Na2InSbI6 in R3
functional: TASK
calculated energy gap: 2.1 eV

Ni2Cu3 in C2/m
functional: MACE-MPA-0 (machine-learned potential)
GH: 61.68 GPa
VRH-averaged elastic modulus E: 163.0 GPa
VRH Poisson's ratio: 0.321
longitudinal acoustic velocity (polycrystalline average): 5.132 km s⁻¹
transverse elastic wave velocity in the polycrystal: 2.634 km s⁻¹
elastic Debye temperature θD: 389.1 K